{"compound": "Ba₃Ga₂H₆P₆O₁₈", "space_group": "R-3", "method": "r²SCAN", "shortest H–P bond length [Å]": 1.40, "shortest P–O bond length [Å]": 1.51, "shortest Ga–O bond length [Å]": 1.93, "shortest Ba–O bond length [Å]": 2.74}
{"compound": "Mn3CoPt12", "space_group": "P4/mmm", "method": "r²SCAN", "shortest Co–Pt bond length [Å]": 2.74, "shortest Pt–Pt bond length [Å]": 2.74, "shortest Mn–Pt bond length [Å]": 2.75}
{"compound": "Rh3Ir2Pt3", "space_group": "Immm", "method": "r²SCAN", "shortest Rh–Ir bond length [Å]": 2.69, "shortest Ir–Pt bond length [Å]": 2.71, "shortest Rh–Pt bond length [Å]": 2.73}
{"compound": "C₈H₉ClN₄O", "space_group": "P-1", "method": "r2SCAN+rVV10", "shortest H–N bond length [Å]": 1.01, "shortest C–H bond length [Å]": 1.08, "shortest C–N bond length [Å]": 1.30, "shortest C–O bond length [Å]": 1.36, "shortest C–C bond length [Å]": 1.37, "shortest H–Cl bond length [Å]": 2.01}
{"compound": "Pd₂Rb₆O₅", "space_group": "Cm", "method": "r²SCAN", "shortest Pd–O bond length [Å]": 1.96, "shortest Rb–O bond length [Å]": 2.70}
{"compound": "RuMnV₂", "space_group": "P4/mmm", "method": "r²SCAN", "shortest V–Mn bond length [Å]": 2.57, "shortest V–Ru bond length [Å]": 2.60}
{"compound": "HfRuPdGa", "space_group": "I-4m2", "method": "r²SCAN", "shortest Hf–Pd bond length [Å]": 2.74, "shortest Hf–Ru bond length [Å]": 2.74, "shortest Ru–Ga bond length [Å]": 2.74}
{"compound": "Pd₅GeP", "space_group": "P4/mmm", "method": "r²SCAN", "shortest Pd–P bond length [Å]": 2.41, "shortest Pd–Ge bond length [Å]": 2.76}
{"compound": "Rh₂Na₂GeSe₆", "space_group": "C2/m", "method": "r²SCAN", "shortest Rh–Se bond length [Å]": 2.49, "shortest Ge–Se bond length [Å]": 2.55, "shortest Na–Se bond length [Å]": 2.99}
{"compound": "Mg8Al", "space_group": "I4/mmm", "method": "r²SCAN", "shortest Mg–Mg bond length [Å]": 3.05, "shortest Mg–Al bond length [Å]": 3.09}
{"compound": "ZnSnS₂O₈", "space_group": "R-3", "method": "r²SCAN", "shortest S–O bond length [Å]": 1.48, "shortest Zn–O bond length [Å]": 2.09, "shortest Sn–O bond length [Å]": 2.79}
{"compound": "Cs₅I₄Cl", "space_group": "Immm", "method": "r2SCAN+rVV10", "shortest Cs–Cl bond length [Å]": 3.51, "shortest Cs–I bond length [Å]": 3.78}
{"compound": "PdRu₂Nb", "space_group": "P4/mmm", "method": "r²SCAN", "shortest Nb–Ru bond length [Å]": 2.74, "shortest Ru–Pd bond length [Å]": 2.74}
{"compound": "Pt₂PdCaO₆", "space_group": "Cmmm", "method": "r²SCAN", "shortest Pd–O bond length [Å]": 2.00, "shortest Pt–O bond length [Å]": 2.01, "shortest Ca–O bond length [Å]": 2.31}
{"compound": "YErTl₂S₄", "space_group": "P2/m", "method": "r2SCAN+rVV10", "shortest Er–S bond length [Å]": 2.72, "shortest Y–S bond length [Å]": 2.74, "shortest Tl–S bond length [Å]": 3.20}
{"compound": "NbK₃Te₄", "space_group": "I-43m", "method": "r2SCAN+rVV10", "shortest Nb–Te bond length [Å]": 2.63, "shortest K–Te bond length [Å]": 3.46}
{"compound": "Sn₃InIr₂Ba₂", "space_group": "Cm", "method": "r²SCAN", "shortest Ir–Sn bond length [Å]": 2.72, "shortest Ir–In bond length [Å]": 2.78, "shortest Ba–Ir bond length [Å]": 3.39}
{"compound": "LiZn3F8", "space_group": "Cm", "method": "r²SCAN", "shortest Li–F bond length [Å]": 1.81, "shortest Zn–F bond length [Å]": 1.82}
{"compound": "GaAuTi₂", "space_group": "Cmmm", "method": "r²SCAN", "shortest Ti–Au bond length [Å]": 2.83, "shortest Ti–Ga bond length [Å]": 2.83}
{"compound": "Fe₄ZrSc₂Si₄", "space_group": "Immm", "method": "r²SCAN", "shortest Fe–Si bond length [Å]": 2.37, "shortest Sc–Si bond length [Å]": 2.74, "shortest Zr–Si bond length [Å]": 2.81}
{"compound": "wurtzite LaN", "method": "r²SCAN", "shortest La–N bond length [Å]": 2.44}
{"compound": "Pd₁₄CrAs", "space_group": "Amm2", "method": "r²SCAN", "shortest Pd–As bond length [Å]": 2.61, "shortest Cr–Pd bond length [Å]": 2.62, "shortest Pd–Pd bond length [Å]": 2.70}
{"compound": "Sn₈Ag₄Ba₃", "space_group": "C2/m", "method": "r²SCAN", "shortest Ag–Sn bond length [Å]": 2.75, "shortest Ba–Sn bond length [Å]": 3.56, "shortest Ba–Ag bond length [Å]": 3.68}
{"compound": "Ga₃RbI₄", "space_group": "Cmmm", "method": "r2SCAN+rVV10", "shortest Ga–I bond length [Å]": 3.23, "shortest Rb–I bond length [Å]": 3.49}
{"compound": "PuCd₂Ag₃O₆", "space_group": "C2/m", "method": "r²SCAN", "shortest Ag–O bond length [Å]": 2.06, "shortest Pu–O bond length [Å]": 2.16, "shortest Cd–O bond length [Å]": 2.31}
{"compound": "AlMoV", "space_group": "P3m1", "method": "r²SCAN", "shortest V–Mo bond length [Å]": 2.59, "shortest Al–Al bond length [Å]": 2.68}
{"compound": "Ru₂BaB₂", "space_group": "I4/mmm", "method": "r²SCAN", "shortest Ru–B bond length [Å]": 2.09, "shortest Ba–B bond length [Å]": 3.33}
{"compound": "Al₈Fe₂Ce", "space_group": "Pbam", "method": "r²SCAN", "shortest Fe–Al bond length [Å]": 2.32, "shortest Ce–Al bond length [Å]": 3.14}
{"compound": "Li5InBr8", "space_group": "F-43m", "method": "r2SCAN+rVV10", "shortest Li–Br bond length [Å]": 2.50, "shortest In–Br bond length [Å]": 2.54}
{"compound": "RaP₂", "space_group": "P2₁/c", "method": "r2SCAN+rVV10", "shortest P–P bond length [Å]": 2.20, "shortest Ra–P bond length [Å]": 3.33}
{"compound": "C4H2N3S2", "space_group": "P-1", "method": "r2SCAN+rVV10", "shortest C–H bond length [Å]": 1.08, "shortest C–N bond length [Å]": 1.32, "shortest N–S bond length [Å]": 1.64}
{"compound": "Pu₂InCl₆", "space_group": "P-31m", "method": "r2SCAN+rVV10", "shortest Pu–Cl bond length [Å]": 2.79, "shortest In–Cl bond length [Å]": 3.14}